ClPS in #40 by DD-r2SCANH → computed E_gap 4.12 eV
lithium strontium nitride LiSrN in #62 by r2SCAN, of the electrons alone, at long wavelengths → refractive index n 2.393, birefringence Δn 0.015
Sc-Ir compound Sc₂Ir in #62 by r²SCAN → formation energy -0.83 eV per atom
Sr2IrTaO6 in P21/c by r²SCAN (remark: without LO-TO splitting) → highest-frequency Γ mode without LO–TO splitting 838 cm-1
ClLi₄N in #166 by r²SCAN → computed minimum vertical gap between the valence and conduction bands 2.45 eV
O₃SbSc in #160 by r²SCAN → V/N 14.8 Å³/atom
Sr-Ca-Bi compound SrCa₂Bi₂ in #164, temperature: 300 by Boltzmann equation in PET-MAD (on a structure that the potential relaxed and DFT didn't) → orientationally averaged κph at T = 300 K from the BTE with MLIP force constants 1.80 W/m·K, κL along the highest-κL direction (BTE, MLIP, 300 K) 1.90 W/m·K, lattice thermal conductivity along the least conductive direction at 300 K (BTE, machine-learned potential) 1.70 W/m·K, ratio of largest to smallest principal lattice thermal conductivity at 300 K from the phonon Boltzmann equation with a machine-learnt potential 1.15, Tr(κL)/3 of the isotope-pure crystal at 300 K from the phonon Boltzmann equation with an ML interatomic potential 1.80 W/m·K, average phonon broadening relative to mode frequency at 300 K from the BTE with a machine-learning force field 2.1 %
lithium silver bromide LiAgBr₂ in #26 by r2SCAN+rVV10 → formation energy -1.04 eV per atom
Ba2HfSnO6 in Fm-3m by r2SCAN with independent particles and HSE06's gap, at long wavelengths → Δn(ω→0) in the IPA 0.000, zero-frequency IPA refractive index n(0) 1.99
Al₄KNa₃O₁₆Si₄ in #82 by HSE06 → computed E_gap 6.55 eV
zirconium fluoride Zr₃F₁₁ in #5 by r²SCAN → maximum magnetic moment on an individual atom 0.29 μB, net magnetization 0.06 T
hafnium tantalum carbide HfTa₄C₅ in #139 by LDA → TD-DFT optical penetration depth δp at λ = 30.4 nm 6.4 nm, TD-DFT optical penetration depth δp at λ = 58.4 nm 7.3 nm, R(30.4 nm) from TDDFT 3.49 %, R(58.4 nm) from TDDFT 29.2 %
Na2NiRhGe2 in P-4m2 by GGA-PBEsol → V/N 18.4 Å³/atom
lutetium bismuth arsenide Lu₂BiAs in #194 by r²SCAN → D_calc 10.01 g/cm^3, E_hull (compound itself excluded from the hull) 33 meV/atom, cohesive energy of the solid 4.72 eV per atom, electronic density of states at the Fermi level N(EF) 0.16 per eV per atom
CdI2-type HfTe₂ by r²SCAN → V/N 32.5 Å³/atom
BiTh2O2 in I4/mmm by r²SCAN → magnetic moment per atom 0.20 μB per atom